DFT results

crystal & symmetry & case & theory & remark & result \\
\hline
GeSiO4 & Cmmm & -2.4% uniaxial strain along [001] & rigid-ion Morse (force field) & - & mean atomic volume 8.8 Å³ per atom \\
Ag$_{3}$Pt & #221 & - & PBEsol & - & density of states within about 0.2 eV of the Fermi energy 0.336 states/eV per atom; average electron speed at the Fermi level 8.525 10⁵ m/s \\
CrPdO$_{2}$ & #12 & +1.5% uniaxial strain parallel to [010] & revPBE & - & magnetic moment 0.00 μB/atom \\
Hf$_{3}$BC$_{2}$ & #139 & at 4 GPa & PBEsol & - & density of states within about 0.2 eV of the Fermi energy 0.264 states/eV per atom \\
B2 RuAl & Pm-3m & at 3 GPa & r2SCAN & without LO-TO splitting & highest-frequency Γ mode without LO–TO splitting 333 cm^-1 \\
ZnAl$_{5}$O$_{8}$ & #216 & lattice fixed to that of Fe$_{5}$ZnO$_{8}$ & vdW-DF-C09 & - & calculated bandgap 0.00 eV \\
Pd$_{2}$SrAs$_{2}$ & #139 & at 8 GPa & r2SCAN & without LO-TO splitting & highest-frequency Γ mode without LO–TO splitting 252 cm^-1 \\
FeCrAs$_{2}$ & #164 & (0001) biaxial strain, ε = +1% & WC & - & density of states within about 0.2 eV of the Fermi energy 0.678 states/eV per atom; average electron speed at the Fermi level 3.257 10⁵ m/s; electron spin polarization in an energy window around E$_{F}$ 45.92 %; maximum local spin moment 2.490 μB \\
HgCd$_{2}$BeTe$_{4}$ & #6 & - & AM05 & - & directionally averaged hole effective mass (harmonic mean) 0.155 m₀ \\
AsAl2BN4 & Cm & - & PBE0@PBE & - & calculated bandgap 2.28 eV \\
CrAl$_{2}$CoO$_{6}$ & #146 & - & r2SCAN & - & maximum local spin moment 2.870 μB \\
BaSeS & #9 & - & MACE-MPA-0 (machine-learned potential) & - & heat of formation -1.38 eV/atom \\